Calculated properties

Crystal, Space group, Functional, C_abs/V of a small sphere in water (400–700 nm) [μm²/μm³], C_abs/V of a small sphere in water (700–1350 nm) [μm²/μm³]
YTiCo2, P4/mmm, r²SCAN, 11, 4.5